Calculated properties

With LDA, we obtain for BeGeAs2 [R3m, No. 160] a N(E) within ~0.2 eV of EF of 0.060 states/eV per atom. With r2SCAN, we obtain for SrTiNi2Zn [Amm2, No. 38] (-1% equibiaxial strain in (001)) a N(E) within ~0.2 eV of EF of 0.735 states/eV per atom, an E_strained − E_unstrained of 0.837 meV per atom and a direction-averaged in-plane stress σip (positive for tension) of -0.683 GPa. With r²SCAN+rVV10, we obtain for Ca6AuAl [C2/m] a N(E) within ~0.2 eV of EF of 0.942 states/eV per atom. Calculations on Ga-II [I-43d, No. 220] (+0.8% strain applied along the [111] axis) with PBEsol yield a N(E) within ~0.2 eV of EF of 0.400 states/eV per atom, an E_strained − E_unstrained of 0.045 meV per atom and a σ_uniaxial (tensile > 0) of 0.227 GPa. With LDA, we obtain for Ag (at a pressure of 3 GPa) a N(E) within ~0.2 eV of EF of 0.253 states/eV per atom and an average electron speed at the Fermi level of 14.48 10⁵ m/s. Calculations on HfIn3N4 [Pm-3m, No. 221] with PBE yield a N(E) within ~0.2 eV of EF of 0.267 states/eV per atom. With PBE+SOC, we obtain for SnTiC2 [R-3m] (at 3 GPa) a N(E) within ~0.2 eV of EF of 0.200 states/eV per atom and an average electron speed at the Fermi level of 5.052 10⁵ m/s. Calculations on Na2Mn2AsBi [P4mm] with PBEsol yield a N(E) within ~0.2 eV of EF of 0.650 states/eV per atom, a spin polarization ratio near the Fermi energy of -21.17 % and a maximum site-projected spin moment of 3.461 μB. Calculations on SnSb2Se2Te2 [R-3m, No. 166] (-0.8% equibiaxial strain in (0001)) with PBEsol yield a N(E) within ~0.2 eV of EF of 0.225 states/eV per atom, an E_strained − E_unstrained of 0.545 meV per atom and a direction-averaged in-plane stress σip (positive for tension) of -0.445 GPa. With PBE, we obtain for NbW3 [Pm-3m, No. 221] a N(E) within ~0.2 eV of EF of 1.476 states/eV per atom and an average electron speed at the Fermi level of 3.424 10⁵ m/s. With PBE, we obtain for CoFe [Cmmm, No. 65] (-1% strain applied along the [001] axis) a N(E) within ~0.2 eV of EF of 0.862 states/eV per atom, an average electron speed at the Fermi level of 3.603 10⁵ m/s, a spin polarization ratio near the Fermi energy of -61.62 % and a maximum site-projected spin moment of 2.531 μB. Measurements on unstrained Fe0.5Co0.5 (alloy) find an ordered moment of 2.9 μB (for Fe, neutron diffraction). With LDA (VWN), we obtain for a two-dimensional structure of TiSnS2Se2 (at the lattice parameters of HfSnS2Se2) a N(E) within ~0.2 eV of EF of 0.241 states/eV per atom. Calculations on BiNb2SbS4 [P-3m1, No. 164] (-0.5% equibiaxial strain in (0001)) with PBEsol yield a N(E) within ~0.2 eV of EF of 0.248 states/eV per atom. Calculations on antiperovskite Ti3TlC with PBEsol yield a N(E) within ~0.2 eV of EF of 0.806 states/eV per atom. With PBEsol, we obtain for Co2AgPd [P2/m, No. 10] (+0.5% strain applied along the [001] axis) a N(E) within ~0.2 eV of EF of 1.199 states/eV per atom, an average electron speed at the Fermi level of 2.754 10⁵ m/s, a spin polarization ratio near the Fermi energy of -74.82 %, a maximum site-projected spin moment of 1.812 μB, an E_strained − E_unstrained of 0.176 meV per atom and a σ_uniaxial (tensile > 0) of 0.978 GPa. With PBE, we obtain for TaCu [P-6m2, No. 187] a N(E) within ~0.2 eV of EF of 0.652 states/eV per atom and an average electron speed at the Fermi level of 4.723 10⁵ m/s.